Calculated properties

rhombohedral Be3CdMg3S7 in R3m
functional: hybrid DFT (HSE06)
calculated minimum vertical band gap: 3.348 eV

orthorhombic Al4NP2As in Pmm2
functional: hybrid DFT (HSE06)
remark: doubtful
calculated minimum vertical band gap: 0.517 eV

cubic CsH (caesium hydride) in Pm-3m, +3% biaxial strain in the (111) plane, other dimensions held
functional: hybrid DFT (HSE06)
calculated minimum vertical band gap: 3.585 eV
experiment: CsH (Fm-3m): band gap 4.4 eV (at zero pressure)

monoclinic GaVO4 (gallium orthovanadate) in C2/m
functional: DFT (PBEsol)
calculated minimum vertical band gap: 2.346 eV

monoclinic In3Al2Sb3As2 in Cm
functional: PBE0
calculated minimum vertical band gap: 1.382 eV

orthorhombic CdSnO2 in Pmm2, at 4 GPa
functional: PBEsol+D3(BJ)
calculated minimum vertical band gap: 0.650 eV

Ga2SSe2 in P-3m1
functional: HSE06+D3(BJ)
calculated minimum vertical band gap: 1.069 eV

triclinic Na3Cu3P2S8 in P1
functional: DFT (r2SCAN)
calculated minimum vertical band gap: 2.341 eV

C6H10O3 in P32, at 8 GPa
functional: HSE06+D3(BJ)
calculated minimum vertical band gap: 6.120 eV

hexagonal CsBrF2 in P6_3/mmc
functional: BLYP
calculated minimum vertical band gap: 2.631 eV

tetragonal Cd2ZnS3 in I4/mmm
functional: hybrid DFT (HSE06)
calculated minimum vertical band gap: 1.969 eV

tetragonal SbSO in I4/mmm
functional: hybrid DFT (HSE06)
remark: doubtful
calculated minimum vertical band gap: 1.431 eV

orthorhombic In2AlSb3 in Imm2
functional: GW (G₀W₀@PBE)
calculated minimum vertical band gap: 0.703 eV

monoclinic NaCd2InS4 in Cm
functional: HSE12
calculated minimum vertical band gap: 2.600 eV
median photon energy of the optical transitions: 7.353 eV

orthorhombic In2Al2NP3 in Pmm2
functional: hybrid DFT (HSE06)
calculated minimum vertical band gap: 0.963 eV

LN-type zinc metatitanate, +0.75% shear strain between [0001] and [1-100]
functional: hybrid DFT (HSE06)
calculated minimum vertical band gap: 4.633 eV
E_strained − E_unstrained: 0.119 meV per atom
shearing stress (τ): 0.518 GPa
experiment: unstrained ZnTiO3 (R-3): band gap 3.1 eV

In7GaTe3Se5 in P3m1, +3% biaxial strain in the (0001) plane, other dimensions held
functional: r²SCAN+D3(BJ)
calculated minimum vertical band gap: 0.205 eV

tetragonal Ca5Bi2O2 in P4/mmm, +2.4% biaxial strain in the (001) plane
functional: evGW0@r²SCAN
calculated minimum vertical band gap: 2.365 eV
median photon energy of the optical transitions: 5.308 eV

monoclinic Zr2TiPtS8 in P2/m
functional: GLLB-SC
calculated minimum vertical band gap: 1.419 eV

monoclinic ordered Hf0.5Ti0.5O2 in Pm, on the lattice of HfZrO4
functional: DFT (PBEsol)
calculated minimum vertical band gap: 2.441 eV

dimorphite (tetraarsenic trisulfide), at 2 GPa
functional: PBE0
calculated minimum vertical band gap: 3.161 eV

triclinic C14H12Cl6Si2 in P-1, +1% biaxial strain in the (001) plane
functional: rVV10
calculated minimum vertical band gap: 3.948 eV

monoclinic SnSO3 in P2_1/m, on the lattice of PbSO3
functional: DFT-LDA
calculated minimum vertical band gap: 2.857 eV

orthorhombic LuCuO3 in Pbcm
functional: DFT (r2SCAN)
calculated minimum vertical band gap: 1.234 eV

Hg3Ga2O6 in R-3c, on the lattice of Sr3Ga2O6
functional: r²SCAN+rVV10
calculated minimum vertical band gap: 1.609 eV

Li4Sr4As3P in Pm, at 1 GPa
functional: PBEsol+D3(BJ)
calculated minimum vertical band gap: 1.033 eV

Ga8Se5S3 in P3m1, at 0.5 GPa
functional: DFT-LDA
calculated minimum vertical band gap: 0.896 eV

monoclinic Bi3SbSe2Te4 in Pm, +2% biaxial strain in the (010) plane
functional: HSE06+D3
calculated minimum vertical band gap: 0.706 eV

hexagonal Sr2LiZn2Sb3 in P6_3/mmc, at 0.5 GPa
functional: B3LYP
remark: doubtful
calculated minimum vertical band gap: 0.359 eV

rhombohedral Mg5Hg2Se7 in R3m, on the lattice of Cd5Hg2Se7
functional: PBEsol+D3
calculated minimum vertical band gap: 0.592 eV

rocksalt zinc monoxide in Fm-3m, -0.75% uniaxial strain along [001]
functional: TASK
calculated minimum vertical band gap: 3.885 eV
experiment: unstrained ZnO (hexagonal, P63mc): band gap 3.35 eV

monoclinic Cu2HgSiS3Se in Cm
functional: hybrid DFT (HSE06)
calculated minimum vertical band gap: 1.487 eV